First-principles data

| compound | case | functional | remark | result |
|---|---|---|---|---|
| CH3CHOH adsorbed on Mo(110) precovered with 5.3 I per nm² | 1.12 nm² cell | RPBE//rev-vdW-DF2 | the same calculation in rev-vdW-DF2 missed its lab check on clean surfaces; the layer rearranges into a higher form than its reference, and a lower one may exist | formation energy w.r.t. CH4(g) + H2O(g) + H2(g) 3.34 eV; weakening of adsorption relative to the clean surface (positive if weaker) 1.20 eV |
| Cl on O's site in amorphous In-Ga oxide (In:Ga = 3:1) | at an O site originally bonded to Ga at 1.89 Å, Ga at 1.98 Å, In at 2.15 Å, In at 2.45 Å, Fermi level at the conduction band minimum, against ½Cl2 and ½O2 | HSE06 | a learned potential made the glass; not checked against measurements; one site in one model; includes a lasting rearrangement of the glass | energy of formation for charge state +1 1.86 eV |
| CCCHCHCC adsorbed on Ir(100) | - | optB88-vdW//rev-vdW-DF2 | the same calculation in rev-vdW-DF2 missed its lab check | formation energy (reference species: CH4(g), H2(g)) 6.08 eV |
| CH2CHCH2-precovered Ru(0001) (2.9 CH2CHCH2 per nm²) with adsorbed C2H5 | 1.02 nm² cell | RPBE//rev-vdW-DF2 | the same calculation in rev-vdW-DF2 missed its lab check on clean surfaces | formation energy (reference species: CH4(g), H2(g)) 2.16 eV; weakening of adsorption relative to the clean surface (positive if weaker) 0.53 eV |
| interstitial O near the a-La2O3/a-SiO2 interface | 3.3 Å into the amorphous La2O3 from interface 1, bonded to 3 La + 1 O at charge 0, bonded to 4 La at charge -2, Fermi level at the VBM of amorphous La2O3, against O2 molecules | HISS | one site in one model; not checked against measurements | formation energy for a defect charge of 0 -0.52 eV |
| interstitial H near the Al2SiO5/GaN(0001) interface | 2.4 Å into the GaN from interface 2, the N face, (000-1), of GaN against Al2SiO5, bonded to 1 Ga + 1 N at charge +1, bonded to 2 Ga at charge -1, Fermi level at the VBM of GaN, against H2 molecules | HISS | one site in one model; not checked against measurements | formation energy for a defect charge of +1 -2.21 eV; formation energy for a defect charge of 0 3.08 eV; formation energy for a defect charge of -1 5.30 eV |
| interstitial oxygen near the interfaces of SiO2 with the two polar faces of 4H-SiC (model 3) | 1.0 Å into the amorphous SiO2 from interface 1, the Si face, (0001), of 4H-SiC against SiO2, bonded to 2 Si at charge 0, bonded to 2 Si at charge -2, Fermi level at the VBM of 4H-SiC, against O2 molecules | r²SCAN | one site in one model; the defect moves or rebonds away from this site; not checked against measurements | formation energy for a defect charge of 0 -3.64 eV; formation energy for a defect charge of -2 2.61 eV |
| interstitial F in amorphous In-Zn oxide (In:Zn = 2:1) | at a site where it rests at charge -1 as a fluoride ion, with F bonded to Zn at 1.91 Å, Zn at 2.22 Å, In at 2.37 Å, Fermi level at the conduction band minimum, against ½F2 | HSE06 (relaxed in HSE06) | a learned potential made the glass; not checked against measurements; one site in one model; includes a lasting rearrangement of the glass | energy of formation for charge state -1 -3.00 eV |
| interstitial H near the HfO2/GaAs(110) interface | 0.0 Å into the GaAs from interface 2, the lower (110) face of GaAs against HfO2, bonded to 1 H at charge +1, bonded to 1 Hf at charge -1, Fermi level at the VBM of GaAs, against H2 molecules | HSE06 | one site in one model; the defect moves or rebonds away from this site; not checked against measurements | formation energy for a defect charge of +1 -0.14 eV; formation energy for a defect charge of 0 1.12 eV |
| OOH on O-precovered Rh(111) (11.9 O/nm²) | 1.01 nm² cell | RPBE//rev-vdW-DF2 | the same calculation in rev-vdW-DF2 missed its lab check on clean surfaces; the layer rearranges into a higher form than its reference, and a lower one may exist; an adsorbed state may be short-lived | formation energy (reference species: H2O(g), H2(g)) 4.60 eV |
| missing Ge atom close to the GeO2/Ge(001) heterointerface | 0.1 Å into the amorphous GeO2 from interface 2, at a site bonded to 1 Ge + 3 O, Fermi level at the VBM of Ge, against Ge | HISS | one site in one model; includes a wider rearrangement of the stack; not converged with the cell's size; not checked against measurements | formation energy for a defect charge of +2 1.73 eV |
| CH2C(O)CHCC surface species on a NiAl(100) slab with aluminum termination | - | RPBE//rev-vdW-DF2 | the same calculation in rev-vdW-DF2 missed its lab check | formation energy w.r.t. CH4(g) + H2O(g) + H2(g) 6.01 eV |